First-principles data

Within r2SCAN, a S-for-Sb substitution in zincblende aluminium antimonide (defect charge of +1) is found to have a distance from S to Al (the 4 nearest Al) of 2.54 Å and a stretching force constant between S and Al (the 4 nearest Al) of 1.2 eV/Å².